DFT results

Task: estimate the DFT (r2SCAN) result for Mo4Co3Ir (Pmm2).
Answer: density of states within about 0.4 eV of the Fermi energy 0.902 states/eV per atom and energy of mixing ΔE_mix (reference states: MoIr and MoCo, both in space group Pmma) 18.45 meV per atom

Q: What does r2SCAN+rVV10 give for the (110) surface of Hg2SSe (I-42d) (8.5 Å slab)?
A: The ionisation energy is 5.64 eV.

Task: estimate the HSEsol result for the (100) surface of CsKS (P4/nmm) (7.6 Å slab).
Answer: computed bandgap 2.22 eV

Q: What does hybrid DFT (HSE06) give for Mg4STe3 (Amm2) (remark: doubtful: the cell is unstable against strain in DFT)?
A: The shear modulus (VRH average) is 7.38 GPa, the Young's modulus (Voigt–Reuss–Hill average) is 20.75 GPa, the Voigt-Reuss-Hill Poisson ratio ν_VRH is 0.406, the longitudinal wave velocity of the polycrystalline aggregate is 3.731 km/s, the polycrystalline transverse sound velocity is 1.486 km/s and the θ_D^el is 158.2 K.

Q: What does PET-OMat-S (machine-learned potential) give for Mg3Se7Zn4 (R3m)?
A: The shear modulus (VRH average) is 20.77 GPa, the Young's modulus (Voigt–Reuss–Hill average) is 54.73 GPa, the elastic stiffness coefficient c11 is 83.10 GPa, the elastic stiffness coefficient c12 is 35.56 GPa, the elastic stiffness coefficient c13 is 30.20 GPa and the elastic stiffness coefficient c33 is 92.67 GPa.

Task: estimate the HISS result for CuMg4O5 (I4/mmm).
Answer: largest atomic spin magnetic moment 0.819 Bohr magnetons

Q: What does MS0 give for the (110) surface of CoIrMo2 (P4/mmm) (7.6 Å slab)?
A: The electron work function is 4.59 eV.

Q: What does MS-PBEl give for Ni-site Ag (site 2 of 2) in AsMgNi2O6 (R3) (substitution level 1/8)?
A: The density of states within about 0.4 eV of the Fermi energy is 0.166 states/eV per atom, the spin polarisation near the Fermi level is 83.93 %, the total spin moment per cell is 9.001 Bohr magnetons and the largest atomic spin magnetic moment is 1.516 Bohr magnetons.

Task: estimate the PET-OMat-S (machine-learned potential) result for AlCo3 (I4/mmm).
Answer: incompressibility 182 GPa

Q: What does HSEsol give for the neutral Rb vacancy in AlRbS2 (C2) (supercell size: 32 atoms)?
A: The computed widest band gap in the vicinity of the Fermi level is 4.076 eV and the largest atomic spin magnetic moment is 0.106 Bohr magnetons.

Q: What does hybrid DFT (HSE06) give for the (110) surface of NiRh8 (I4/mmm) (5.6 Å slab)?
A: The density of states within about 0.2 eV of the Fermi energy is 0.649 states/eV per atom.

Task: estimate the WC result for the (110) surface of MoNbW2 (F-43m) (9.0 Å slab) (remark: doubtful).
Answer: density of states within about 0.2 eV of the Fermi energy 0.683 states/eV per atom